First-principles data

PdAg2 (Immm, orthorhombic) was studied in PBE, where its formation energy equals -0.05 eV/atom.